DFT results

## wurtzite Al0.75Sc0.25N co-doped with Zn (8.33% of cation sites) and Si (8.33% of cation sites), 0 GPa, one Al28Sc12Si4Zn4N48 quasirandom supercell, spatially uniform +P to −P switching through P6_3/mmc
r2SCAN+rVV10 results
mean travel of the anions relative to the cations: 1.092 Å
effective charge of an anion over its travel: -3.02 e

## a-In–Ga–Zn–O with cation ratio In:Ga:Zn = 10:1:1, In atom (bonded to 6 O; 3.86 Å from the defect) at an O vacancy (charge +2; the missing O was bonded to 3 In; nearest metals In at 1.7 Å, In at 2.3 Å, In at 2.4 Å, In at 3.1 Å and In at 3.3 Å)
r2SCAN meta-GGA results
remark: not checked against measurements; a learned potential made the glass; includes a lasting rearrangement of the glass; without the cell's charged background, about 0.2 eV higher per unit of positive charge; with the core hole its sign may differ
initial-state In 1s binding-energy shift (relative to its element's mean in the defect-free film): -0.17 eV
initial-state In 1s binding-energy shift (relative to the same atom without the defect): -0.19 eV

## second intermediate in the aqueous cleavage of the Si-Si bond of Si(SiH3)F2-SiH3 (a cluster model of silicon) by OH⁻, 3 further explicit waters, etchant at 1 mol/L, associative path; at this point: with the bond broken and a new group on the center
ωB97M-V/SMD//B3LYP-D4 results
intrinsic atomic orbital charge on the central Si: 1.64 e
intrinsic atomic orbital charge on the leaving Si: -0.30 e
Si-O Wiberg bond order (new bond): 0.84

## amorphous Ta50Si20N30 with one Ta atom replaced by Sn, averaged over sites
RPBE on r2SCAN geometries results
remark: not checked against measurements; a learned potential made the glass; some hops end in hardly any well; sites were chosen for an easy hop of the host's atom
barrier to hop into a neighbouring Ta vacancy: 0.63 eV
activation energy of the vacancy hop relative to Ta's own (barrier difference less binding): -1.59 eV